First-principles data

RPBE-D3//r²SCAN+rVV10 run on SiHMe3 adsorbed on amorphous Si3N4 with 4.3 NH2 and 4.3 NH per nm², coverage 0.86 per nm², intact (remark: not checked against measurements; one small patch, and a learned potential made the glass; the surface is metastable, as it has a lower form; at best metastable, as a reacted form is lower in r2SCAN+rVV10) finished: adsorption energy (negative if bound) = -0.49 eV
ωB97M-V//r²SCAN+rVV10 run on SiH(NMe2)3 adsorbed on bare monoclinic ZrO2(-111), coverage 0.75 per nm², intact (remark: not checked against measurements) finished: adsorption energy (negative if bound) = -2.07 eV
HSE06-D3//r²SCAN+rVV10 run on methanol on the bare GaAs(110) surface, coverage 0.74 per nm², intact (remark: the same calculation in r2SCAN+rVV10 missed its lab check) finished: adsorption energy (negative if bound) = -0.99 eV
r²SCAN+rVV10 run on SiH₃(OH) on clean Cu(111), coverage 1.14 per nm², intact (remark: this method missed its lab check; at best metastable, as a reacted form is lower in r2SCAN+rVV10) finished: adsorption energy (negative if bound) = -0.77 eV
r²SCAN+rVV10 run on InMe3 adsorbed on bare CoSi2(111), ending in a Si-Co-Si trilayer, coverage 0.91 per nm², intact (remark: not checked against measurements; at best metastable, as a reacted form is lower in r2SCAN+rVV10) finished: adsorption energy (negative if bound) = -0.87 eV
r²SCAN+rVV10//rev-vdW-DF2 run on N(CH3)3 adsorbed on W(110) (remark: the same calculation in rev-vdW-DF2 missed its lab check) finished: adsorption energy (negative if bound) = -1.43 eV, formation energy (against CH4(g), NH3(g) and H2(g)) = 1.53 eV
RPBE-D3//r²SCAN+rVV10 run on HCl adsorbed on H-terminated Si(111), with one H on each top Si atom, coverage 0.87 per nm², intact (remark: not checked against measurements) finished: adsorption energy (negative if bound) = -0.14 eV
RPBE-D3//r²SCAN+rVV10 run on atomic Cl adsorbed on hydroxylated wurtzite ZnO(10-10), with 3.0 terminal OH, 3.0 bridging OH and 3.0 H2O per nm², coverage 0.75 per nm² (remark: not checked against measurements) finished: adsorption energy (negative if bound) = -0.93 eV, adsorption energy (against half a free Cl2 molecule) = 0.37 eV
ωB97M-V//r²SCAN+rVV10 run on Ru(EtCp)2 adsorbed on fluorinated β-Ga2O3(010), with 2.9 terminal F and 8.7 bridging F per nm², coverage 0.73 per nm², intact (remark: not checked against measurements; the surface is metastable, as it has a lower form; a bond of the surface opens) finished: adsorption energy (negative if bound) = -1.79 eV
r²SCAN+rVV10//rev-vdW-DF2 run on CH₂NH* on NiSi(010) (Ni/Si termination, cell with b < a < c) (remark: the same calculation in rev-vdW-DF2 missed its lab check) finished: adsorption energy (negative if bound) = -2.87 eV, formation energy (against CH4(g), NH3(g) and H2(g)) = -0.19 eV
r²SCAN+rVV10 in VASP run on COS on clean α-Al₂O₃(0001), coverage 0.73 per nm², intact (remark: not checked against measurements) finished: adsorption energy (negative if bound) = -1.50 eV
RPA@PBEsol//r²SCAN+rVV10 run on H2O adsorbed on bare bixbyite In2O3(111), coverage 0.56 per nm², intact finished: adsorption energy (negative if bound) = -0.80 eV
RPBE-D3//r²SCAN+rVV10 run on TaCl₅ on unpassivated MgO(100), coverage 0.71 per nm², intact (remark: not checked against measurements; a bond of the surface opens) finished: adsorption energy (negative if bound) = -2.59 eV
RPBE run on GeH₄ adsorbed on Mo(110)-(2×1)-O with 0.5 ML O in threefold hollows, coverage 0.89 per nm², intact (remark: not checked against measurements; at best metastable, as a reacted form is lower in r2SCAN+rVV10) finished: adsorption energy (negative if bound) = -0.02 eV
ωB97M-V//r²SCAN+rVV10 run on trimethyl(pyrrolidino)silane adsorbed on amorphous SiO2 with 4.1 OH per nm², coverage 0.69 per nm², intact (remark: the same calculation in r2SCAN+rVV10 missed its lab check; one small patch, and a learned potential made the glass; the surface is metastable, as it has a lower form; at best metastable, as a reacted form is lower in r2SCAN+rVV10) finished: adsorption energy (negative if bound) = -1.12 eV
rev-vdW-DF2 run on tBuCOOH adsorbed on bare Ru(0001), coverage 0.99 per nm², intact (remark: the same calculation in r2SCAN+rVV10 missed its lab check) finished: adsorption energy (negative if bound) = -1.07 eV